According to PBEsol ΔSCF on r2SCAN+rVV10 geometries, a surface Zr atom (bonded to 8 O; 1.9 Å below the adsorbate-free surface's top heavy atom) beside intact adsorbed BCl3 on hydroxylated monoclinic ZrO<sub>2</sub> (-111) facet with 4.5 μ-OH groups per nm² (coverage 0.75 per nm²) (remark: its lab check passed, but had no case like this; a bond of the surface opens; less sure for a transition metal in a compound) has a Zr 3d5/2 chemical shift referenced to the substrate's own Zr 3d5/2 line of 0.20 eV.